DFT results

the perovskite phase of BaZrO3 ((001) film at 0% biaxial strain, space group I4/mcm, pseudocubic axes a ≤ b) was studied in PBEsol on r2SCAN+rVV10 geometries (remark: not checked against measurements; its symmetry isn't settled), where its mean Born effective charge Z*_aa of Ba equals 2.74 e, its mean Born charge of barium in the b direction equals 2.74 e, its average dynamical effective charge of barium in the c direction equals 2.76 e, its mean Born effective charge Z*_aa of Zr equals 6.10 e, its mean Born charge of zirconium in the b direction equals 6.10 e and its average dynamical effective charge of zirconium in the c direction equals 6.11 e. the aqueous oxidation of the Si-Si bond of SiH(OH)-Si on an edge of a ten-atom cage cut from silicon and capped with H, as on a (100) face (a cluster model of silicon) by peracetic acid (3 further explicit waters, etchant at 1 mol/L, an alternative to the lowest path found, multistep oxidation) was studied in PBE0-D3(BJ)/SMD//B3LYP-D4 (remark: this method missed its lab check), where its overall free-energy barrier ΔG‡ (25 °C, largest climb from the reactants or any earlier minimum) equals 79.3 kJ mol⁻¹. Within RPBE//r2SCAN+rVV10, the reaction Al(C2H5)* + F* + Zn(C2H5)2(g) → Al(C2H5)2* + ZnF(C2H5)(g) at a top Al atom (originally bonded to 4 F and 2 O) on a-AlOF (in a rebuilt form of the surface, 1.39 nm² cell) (remark: not checked against measurements; a state may be metastable; one site of one small amorphous model) is found to have a ΔE_uptake of the ligand of 1.98 eV. Within ωB97X-D3(BJ), gaseous In(O2CH)3⁻ (doublet, anion of: tris(formato)indium) is found to have a zero-point vibrational energy (ZPVE) of 1.874 eV. Within CCSD(T)//ωB97X-D3(BJ), the gas-phase dissociative ionization e⁻ + ScH(vinyl)2 → ScH(vinyl)⁺ + C2H3 + 2 e⁻ (remark: not checked against measurements) is found to have a thermochemical threshold E_th(0 K) of 9.82 eV. the gas-phase ligand exchange RhCp(CO)2 + Al(CH3)3 → Rh(CH3)(CO)2 + Al(CH3)2Cp was studied in r2SCAN-D4//ωB97X-D3(BJ) (remark: not checked against measurements), where its molar reaction enthalpy Δ_rH at T = 298 K equals 150.2 kJ mol⁻¹. Within r2SCAN on r2SCAN+rVV10 geometries, an F atom (bonded to Si of the surface; the higher in binding energy of 2 such) of reacted F2 (split into 2 × F (on Si)) on amorphous Si3N4 with 4.3 NH2 and 4.3 NH per nm² (coverage 0.86 per nm²) (remark: one small patch, and a learned potential made the glass; the surface is metastable, as it has a lower form; other products may be lower) is found to have a ground-state Bader charge of F of -0.86 e, a final-state Bader charge of F, including the core-hole charge of -0.04 e and a number of electrons gained by the adsorbate on core-hole formation from Bader analysis, which overestimates the charge transfer of 0.17. Within ωB97X-D3(BJ), gaseous InHBr2 (name: dibromohydridoindium) is found to have a Hirshfeld charge q(In) of 0.54 e, a Hirshfeld charge q(H) of -0.09 e and a Hirshfeld (stockholder) charge of each Br atom of -0.23 e. Within ωB97X-D3(BJ), gaseous MoCpH(CO)2⁺ (doublet, cation of: dicarbonyl(cyclopentadienyl)hydridomolybdenum) is found to have a Cnt–Mo–H angle (Cnt = cyclopentadienyl centroid) of 97 degrees. An O atom (bonded to 1 In, 1 Ga and 1 Zn at 1.80 to 2.05 Å) in amorphous In-Ga-Zn-O (In:Ga:Zn = 2:2:1) (defect-free, quenched sample 3) was studied in r2SCAN with semicore states (remark: such values missed their lab check; a learned potential made the glass), where its ¹⁷O QCC (C_Q) equals 5.40 MHz. Within LDA, aluminum-doped TiO2 anatase with interstitial lithium (1 Al in place of Ti and 1 Li_int in 16 formula units) (lowest arrangement found, stress-free, space group C2, the ideal anatase cell's axes a ≤ b, single domain at 0 K and fixed strain) (remark: the same calculation in r2SCAN+rVV10 missed its lab check) is found to have a relative permittivity ε_r in the b direction from the D–E chord between ±1 MV/cm of 49.3, a P_ind along b (E = 1 MV/cm, stiffer sense) of 4.27 μC/cm2, an energy-storage density W at E = 1 MV/cm (E ∥ b, stiffer polarity) of 2.12 J/cm³, a P_ind along b at 1 MV/cm (softer field polarity) of 4.28 μC/cm2 and an energy storage density at 1 MV/cm along b, in the softer direction of 2.13 J/cm³. Within PBEsol + Kubo-Greenwood, randomly placed interstitial O atoms in TiSi [Pnma] (6.2 per 100 lattice sites, atoms at rest, averaged over directions) (remark: not checked against measurements; may be somewhat high, as the method gives the perfect crystal a resistivity too; the host has few or slow carriers, so it may be off severalfold) is found to have an electrical resistivity in the T → 0 limit of 163 μΩ-cm and a ratio of residual resistivity ρ_0 to defect content of 26 μΩ cm per % of sites. Within r²SCAN, an O atom (bonded to 1 In, 2 Ga and 1 Zn at 1.99 to 2.25 Å) in amorphous In-Ga-Zn oxide (In:Ga:Zn = 3:1:2) (defect-free, quenched sample 7) (remark: such values missed their lab check; a learned potential made the glass; the sign means little, as η is near 1) is found to have a ¹⁷O QCC (C_Q) of -3.20 MHz and an asymmetry parameter of the nuclear quadrupole interaction of 0.98. SiH3(NMe2) adsorbed on a free monolayer of WS2 (coverage 0.72 per nm², intact) was studied in r2SCAN+rVV10, where its net charge of the adsorbed species by Bader partitioning equals 0.02 e and its vacuum level shift ΔE_vac due to adsorption equals -0.15 eV. Within rev-vdW-DF2, a 3-atom Ag cluster on a free monolayer of MoS2, with one top S in 16 missing (unreacted with the surface) (remark: the same calculation in r2SCAN+rVV10 missed its lab check; the flat form isn't level) is found to have an energy of the heaped or upright form less the flat-lying form of -0.10 eV. wurtzite-structure GaN with 41.7% of its cation sites occupied by Sc ((0001) film at -2% biaxial strain, one quasi-random Ga28Sc20N48 cell) was studied in r2SCAN+rVV10 (remark: not checked against measurements), where its k_t^2 equals 5.1 %.